First-principles data

Crystal, System, Theory, Remark, Result
a free-standing (101) film of 6 cation layers cut from polar orthorhombic (Pca21) HfO2, "polar axis c, with 1 × (F⁻ added on the positive face and O replaced by F on the negative face) per 36 Å² cell", r2SCAN+rVV10, not checked against measurements; the k-mesh can miss a band edge, ionization energy (IE) of the surface toward which the polarization points 7.11 eV; VBM depth below the vacuum level of the negative polar face 7.52 eV; χ (P⁺ surface) 2.72 eV; EA (negative polar face) 3.12 eV; calculated E_g (counting any surface states) 4.39 eV
free-standing (110) slab of monoclinic (P21/c) ZrO2 with 8 cation layers, "1×2 cell, bare", one-shot HSE06 on r2SCAN+rVV10 orbitals and geometries, not checked against measurements; the k-mesh can miss a band edge, two-surface average ionization energy (IE) 6.79 eV; electron affinity referenced to the mean vacuum level of the two surfaces 1.46 eV; calculated E_g (counting any surface states) 5.33 eV
isolated slab with 12 metal-atom layers built from bulk ferroelectric Pca21 Hf0.5Zr0.5O2 in the (011) orientation, "polar axis c, Hf and Zr in alternate planes, with 1 × (OH⁻ added on the positive face and H⁺ added on the negative face) per 37 Å² cell", one-shot HSE06 on r2SCAN+rVV10 orbitals and geometries, this method missed its lab check; sensitive to the arrangement of H; the k-mesh can miss a band edge, E_vac − E_VBM(bulk) at the positive polar surface 8.21 eV; depth of the bulk valence band maximum below the vacuum level of the negative polar face 6.82 eV